Li2SnN2 in P-3m1, (11-20) facet, 9.8 Å slab / r2SCAN / surface energy: 1.6 J/m2
MoNiSi in F-43m, (110) surface, 4.0 Å film / SevenNet-l3i5 (machine-learned potential) / surface energy: 1.9 J/m2
NiAs-type NiBi in P63/mmc, (11-20) surface, 8.2 Å film / PBEsol / surface energy: 0.9 J/m2
WMoSi4 in Pmmn, (010) facet, 3.9 Å slab / PBE / surface energy: 2.3 J/m2
BeZnSe2 in P3m1, (11-20) facet, 7.7 Å slab / PET-OMat-S (machine-learned potential) / surface energy: 0.2 J/m2
IrSbTe in Pca21, (100) facet, 9.6 Å slab / PET-OMat-S (machine-learned potential) / surface energy: 0.9 J/m2
ScSnSe2I in I-4m2, (100) facet, 9.0 Å slab / BLYP (remark: doubtful: it includes the strain energy of another functional's geometry) / surface energy: 0.0 J/m2
CoCdAs in P4/nmm, (100) facet, 10.0 Å slab / MACE-MPA-0 (machine-learned potential) / surface energy: 0.6 J/m2
TiTaO4 in I41md, (110) surface, 7.1 Å film / PW91 (remark: doubtful: it includes the strain energy of another functional's geometry) / surface energy: 0.9 J/m2
A7 elemental antimony, (0001) facet, 7.4 Å slab / PBE+D4 (remark: doubtful: it includes the strain energy of another functional's geometry) / surface energy: 0.4 J/m2
Cd3S2Se in P-3m1, (11-20) facet, 3.9 Å slab / PET-OMAD-S (machine-learned potential) / surface energy: 0.5 J/m2
Cd5Se4Te in I-4m2, (100) surface, 8.9 Å film / PET-OMAD-S+D3(BJ) (machine-learned potential) / surface energy: 0.5 J/m2
KScSTe in R3m, (11-20) facet, 4.1 Å slab / PBE / surface energy: 0.2 J/m2
Mg3Cd in P63/mmc, (10-11) facet, 7.4 Å slab / PBEsol / surface energy: 0.8 J/m2
tetragonal rutile vanadium(IV) oxide, (001) facet, 4.1 Å slab / WC / surface energy: 1.7 J/m2
KCdSb in P4/nmm, (100) facet, 19.2 Å slab / MACE-MPA-0 (machine-learned potential) / surface energy: 0.4 J/m2